DFT results

r2SCAN on HSE06 geometries run on baddeleyite (ZrO2), point defect Va(O), charge +1, spin 1/2, on the O site with 3 Zr at a mean 2.09 Å, about C1 symmetry, nucleus: Zr with 6 O at 2.05 to 2.17 Å, 4.15 Å from the atom with the most spin (remark: not checked against measurements) finished: quadrupole interaction constant eQV_zz/h for zirconium-91 = -62.9 MHz